Computed values

Calculations on the reaction O-[C4H12NSi]* + HfCp2Cl2 → O-Hf(C5H5)2Cl* + [C4H12NSi]Cl (HfCp2Cl2 = dichlorobis(cyclopentadienyl)hafnium) at a full inhibitor layer of bis(dimethylamino)dimethylsilane (bound by SiMe2(NMe2)2 + H* → SiC4H12N* + C2H7N; 2.1 per nm²) on amorphous SiO2 with 4.1 OH per nm² (1.45 nm² cell, gas at 10 Pa) with transition-state theory on r2SCAN+rVV10 (remark: not checked against measurements; a higher saddle may lie on the way; one patch of a glass that a learned potential made; the slab has a lower form; with estimated vibrations) yield a log₁₀ of the net reaction rate per surface site (s⁻¹) at 150 °C, side reactions ignored of -31.7, a log₁₀ of the net reaction rate per surface site (s⁻¹) at 250 °C, side reactions ignored of -26.2 and a log₁₀ of the net reaction rate per surface site (s⁻¹) at 350 °C, side reactions ignored of -22.5.